Q: What does vdW-DF-cx give for CuGaTi2Se6 in R3 (remark: doubtful: it includes the strain energy of another functional's geometry)?
A: The heat of formation is -0.75 eV per atom.

Task: estimate the rev-vdW-DF2 result for ZnHgSe2 in P21/m.
Answer: hole effective mass mh* harmonically averaged over directions 0.124 m0, arithmetic mean of the Voigt and Reuss shear moduli 9.09 GPa, Young's modulus E in the Hill approximation 23.24 GPa and Poisson's ratio (Hill) 0.279

Task: estimate the PBEsol+DMFT result for Ni2CoCuIn2 in P3m1 (+3% biaxial strain in the (0001) plane).
Answer: maximum long-time d-shell magnetic moment in the paramagnetic phase 0.604 μB, highest instantaneous on-site magnetic moment of the d electrons 1.477 μB and quasiparticle mass enhancement factor m*/mb 1.782

Task: estimate the hybrid DFT (HSE06) result for Nb5C4N in R-3m.
Answer: heat of formation -0.77 eV per atom

Q: What does mBEEF give for VIr4Si5 in P3m1?
A: The DOS near EF (about ±0.2 eV) is 0.436 states/eV per atom.

Q: What does WC give for B2 MnPd in Pm-3m (+2.4% biaxial strain in the (001) plane, other dimensions held) (remark: not the ground state; doubtful)?
A: The strain energy per atom is 13.70 meV/atom.

Task: estimate the DFT (r2SCAN) result for InGaBi2 in I-42d (+2.4% biaxial strain in the (001) plane).
Answer: average volume per atom 35.9 Å³/atom

Q: What does r²SCAN+D3(BJ) give for stannic sulfide (SnS2) in R-3m (+1.5% biaxial strain in the (10-10) plane)?
A: The calculated lowest direct band-gap energy E_dir is 1.993 eV.
Measurements on unstrained SnS2 (CdI2 type, P-3m1) find a smallest direct gap of 2.88 eV (single crystal, forbidden direct transitions, optical absorption).

Task: estimate the DFT (LDA) result for Sc2Ru3Co in R-3m (+1% uniaxial strain along [0001]).
Answer: average volume per atom 14.8 Å³/atom

Task: estimate the DFT (r2SCAN) result for Sc2MnC2 in C2/m.
Answer: average volume per atom 13.2 Å³/atom

Task: estimate the DFT-PBEsol result for MnCu4Cd5 in P4/mmm.
Answer: DOS near EF (about ±0.2 eV) 0.391 states/eV per atom, maximum site-projected spin moment 3.550 μB and mL (most magnetic element) 0.008 μB

Task: estimate the DFT-PBEsol result for Mn3Fe2Co2 in Fmmm (at 1.5 GPa).
Answer: magnetic moment per atom 1.48 μB per atom

Q: What does DFT-PBEsol give for CrTi2HfC2N2 in Cm (Cm order with 54% unlike pairs)?
A: The heat of formation is -1.14 eV per atom.

Q: What does DFT (r2SCAN) give for Ag4SnBi in F-43m?
A: The heat of formation is 0.12 eV per atom.

Q: What does DFT (r2SCAN) give for cupric selenide (CuSe) in C2/m?
A: The DOS near EF (about ±0.2 eV) is 0.339 states/eV per atom and the avg. Fermi velocity vF is 5.412 10⁵ m/s.

Task: estimate the SCAN result for chalcopyrite magnesium silicon arsenide (-3% biaxial strain in the (100) plane).
Answer: median optical transition energy 4.604 eV, strain energy per atom 13.99 meV/atom and average in-plane normal stress (+ tensile, − compressive) -3.279 GPa

Q: What does r²SCAN+D3(BJ) give for 1T-hafnium(IV) telluride in P-3m1 (-1.6% uniaxial strain along [11-20])?
A: The mean transverse normal strain is 0.303 %.

Q: What does SG4 give for W3Sn in Pm-3n?
A: The average volume per atom is 16.5 Å³/atom.

Task: estimate the PET-MAD-S 1.6 (machine-learned potential) result for FrAg2CuS2 in C2/m (remark: doubtful: it relaxed to a cell whose proportions differ from the given one's by over 8%).
Answer: K0 12 GPa

Q: What does BEEF-vdW give for Ni5Cu7 in Cmmm?
A: The DOS near EF (about ±0.4 eV) is 0.884 states/eV per atom, the spin polarisation near the Fermi level is -22.25 % and the maximum site-projected spin moment is 0.279 μB.

Task: estimate the mBJ result for ScHfNO2 in I212121 (+2% biaxial strain in the (001) plane, other dimensions held).
Answer: calculated band gap 3.45 eV

Task: estimate the DFT-PBEsol result for PbPr2Sc2O7 in I4/mmm (at 6 GPa).
Answer: cell parameter a 3.954 Å, cell length c 20.32 Å, crystal density 7.224 g/cc, avg. NN distance rNN 2.117 Å, shortest bond length from Pb to its first coordination sphere 2.796 Å and maximum first-shell bond length around lead 3.021 Å

Q: What does DFT-PBEsol give for Sn3GeTe4 in Fmmm?
A: The crystal density is 6.585 g/cc and the avg. NN distance rNN is 3.057 Å.

Q: What does DFT-PBEsol give for GaAl5P6 in P31m (-0.5% uniaxial strain along [11-20]) (remark: without LO-TO splitting)?
A: The highest-frequency Γ mode without LO–TO splitting is 437 cm⁻¹.

Task: estimate the DFT-PBEsol result for WMoSi3C5 in R3m.
Answer: DOS near EF (about ±0.2 eV) 0.331 states/eV per atom

Q: What does PET-OMat-S (machine-learned potential) give for B2 AgCd (+1.5% biaxial strain in the (001) plane) (remark: without LO-TO splitting)?
A: The highest-frequency Γ mode without LO–TO splitting is 122 cm⁻¹.

Task: estimate the WC result for Hf5In2N3 in R-3m.
Answer: DOS near EF (about ±0.2 eV) 0.339 states/eV per atom

Q: What does MACE-MPA-0 (machine-learned potential) give for Hf2NbFe4Ge4 in Immm?
A: The K0 is 172 GPa.

Q: What does DFT (r2SCAN) give for Ga4NP2As in Pmm2?
A: The heat of formation is -0.40 eV per atom.

Q: What does RS-DDH give for C18H19Cl2FeN6O3S2 in Cc?
A: The maximum site-projected spin moment is 4.009 μB.

Task: estimate the hybrid DFT (HSE06) result for CdZn2Te3 in P3m1.
Answer: calculated band gap 1.68 eV

Task: estimate the SevenNet-0 (machine-learned potential) result for SrIr3In2 in P6/mmm.
Answer: K0 118 GPa